Calculated properties

compound	symmetry	system	functional	remark	γ_surf [J/m2]
Ga3InSe5 (101)	C2, No. 5	-	r2SCAN+rVV10	-	0.30
AgSbSiO5 (100)	C2/c, No. 15	-	r²SCAN	-	0.98
Ni2La2S (0001)	R-3m, No. 166	-	r²SCAN	-	1.08
Pb2MoO4(SO4)	I-4	(001) surface	r2SCAN+rVV10	-	0.46
Mg11InSe8S4	P1	(10-1) surface	r²SCAN	may be polar	0.64
ordered CdGe0.5Si0.5As2 (100)	I-4, No. 82	-	r2SCAN+rVV10	-	0.88
Cu2Te3 (010)	Pmma, No. 51	-	r²SCAN	-	0.21
LaSbTe (001)	P4/nmm, No. 129	-	LDA	-	0.45
LuGeSe3 (100)	P21/c, No. 14	-	r2SCAN+rVV10	-	0.39
Mo2V3B12 (0001)	P6/mmm, No. 191	-	r²SCAN	-	1.14
LaZnPO	P4/nmm	(103) surface	r²SCAN	may be polar	0.94
Ti5O	C2/c	(11-2) surface	r²SCAN	-	2.24
Sr3CuO6 (012)	P21/c, No. 14	-	r2SCAN+U+rVV10	-	0.86
HgXe35 (30-34)	P-6m2, No. 187	-	r2SCAN+rVV10	-	0.07
Al8Ge (110)	I4/mmm, No. 139	-	r²SCAN	-	0.91
W3TeSe5	Cm	(201) surface	r2SCAN+rVV10	may be polar	1.02
MgZnTe2	I-42d	(103) surface	r²SCAN	-	0.46
Al10Ga4Sr12O32Te (110)	I-4, No. 82	-	r²SCAN	may be polar	1.14
Cs2BaSiO4	P21/c	(110) surface	r²SCAN	perhaps lowered by a distortion	0.37
VRe2	I4/mmm	(001) surface	r²SCAN	-	3.62
AlFe (101)	Imma, No. 74	-	r²SCAN	-	2.03
PdBa2H4 (10-2)	P1, No. 1	-	r2SCAN+rVV10	-	0.64
Sn2SiSe4 (110)	P212121, No. 19	-	r2SCAN+rVV10	-	0.29
B14As3P11 (40-1)	C2, No. 5	-	r2SCAN+rVV10	may be polar	2.26
Al3PtNi2La3 (10-10)	P-62m, No. 189	treated as non-magnetic	r²SCAN	-	1.14
ZnMgSbN3 (010)	Cmc21, No. 36	-	r2SCAN+rVV10	-	1.09
AlNiPt2 (212)	P4/mmm, No. 123	-	r2SCAN+rVV10	-	2.34
Ti2TaC2N	P63/mmc	(10-18) surface	r²SCAN	-	2.65
NbO5P (201)	Pna21, No. 33	-	r²SCAN	-	1.20
YSc7V7O32N (110)	Fmm2, No. 42	-	r²SCAN	-	0.74
ScTiO3	Pnma	(001) surface	r²SCAN	-	1.55
Al5Zn3Be2As5Te5 (111)	P2221, No. 17	-	r²SCAN	may be polar	0.69